DFT results

Task: estimate the rev-vdW-DF2 result for Mo2Cl10 in the solid state (molecular solid crystallizing in P-1, primitive cell containing 1 formula unit) (remark: the crystal has an imaginary mode; the crystal's electronic state is unsure).
Answer: average molybdenum–chlorine bond length 2.353 Å, minimum intermolecular Cl–Cl distance 3.42 Å and shortest Mo···Cl contact between neighbouring molecules 4.23 Å